Simulation summary

Th2SbN2 (I4/mmm, No. 139) by r2SCAN => magnetization M 0.0 μB per atom